Computed values

tetragonal MgGa2SnN4 (magnesium gallium tin nitride) (space group I-42m) was studied in ensemble Monte Carlo (on r2SCAN's valleys corrected by HSE06), where its average electron velocity over the first 50 nm at 300 kV/cm equals 4.06 10⁷ cm/s and its electron drift velocity at 300 kV/cm equals 2.18 10⁷ cm/s.
rhombohedral YBiO3 (yttrium bismuth oxide) (space group R3c) was studied in r2SCANh, of the electrons alone, at long wavelengths, where its optical birefringence equals 0.030 and its refractive index (RI) equals 2.128.
ZnTe (space group F-43m) was studied in G0W0 from r2SCAN, where its fast impact-ionisation onset E_onset (electrons, G0W0) equals 6.42 eV, its calculated G0W0 band gap used for the impact ionization rates equals 2.48 eV, its onset energy of fast impact ionization for holes (G0W0) equals 10.9 eV and its G0W0 electron lifetime at 15 eV above the CBM equals 0.57 fs. In experiments on ZnTe (F-43m), the band gap is 2.28 eV (cubic, 300 K, direct).
Within a photodiode's simulation (drift-diffusion, with HSE06's gap and AMSET on r2SCAN's bands), orthorhombic BiCdSe2Br (space group Pnma) is found to have a photodetector bandwidth of 1.19 GHz, an efficiency-bandwidth product of 1.19 GHz, a saturation current density J_sat of 173.4 A/cm² and a quantum efficiency under 355 nm illumination of 100 %.
The (001) facet of tetragonal TlLa4Te3 (thallium lanthanum telluride) (space group I4/mmm) was studied in r2SCAN+rVV10, where its surface energy per unit area equals 0.67 J m-2.
triclinic AgGaGeS4 (space group P1) was studied in r2SCAN, where its ΔHf equals -0.52 eV atom⁻¹.
Within Boltzmann equation in r2SCAN, rhombohedral MnSnF6 (manganese tin fluoride) (space group R-3) (temperature: 300) (remark: without scattering by spins) is found to have an isotropic average of the lattice thermal conductivity tensor at 300 K (Boltzmann transport, r2SCAN meta-GGA) of 3.64 W m⁻¹ K⁻¹, a minimum over directions of the lattice thermal conductivity κl at 300 K from r2SCAN Boltzmann transport of 3.23 W m⁻¹ K⁻¹ and a κph anisotropy ratio (max/min, 300 K, r2SCAN-BTE) of 1.38.
Within DD-r2SCANH with spin-orbit coupling, AgAlTe2 (space group I-42d) is found to have a DD-r²SCANH direct–fundamental gap difference Eg,dir − Eg of 0.00 eV.